Computed values

SrLaAlGeO6 [F-43m, cubic], temperature: 300; Boltzmann equation in PET-MAD, on a structure that the potential relaxed and DFT didn't; mean lattice thermal conductivity at 300 K by the Boltzmann equation in a learned potential 7.44 W/(m K); lattice thermal conductivity in its best direction at 300 K by the Boltzmann equation in a learned potential 7.44 W/(m K); lattice thermal conductivity in its worst direction at 300 K by the Boltzmann equation in a learned potential 7.44 W/(m K); ratio of the best direction's lattice thermal conductivity to the worst's at 300 K by the Boltzmann equation in a learned potential 1.00; mean lattice thermal conductivity with one isotope of each element at 300 K by the Boltzmann equation in a learned potential 7.46 W/(m K); mean width of the phonons, as a share of their frequency, at 300 K by the Boltzmann equation in a learned potential 2.50 %
Bi2TiO5 [Cmc21, orthorhombic], carriers: electrons; HSE06 with spin-orbit coupling where it matters, over all directions; electron effective mass 0.56 m_e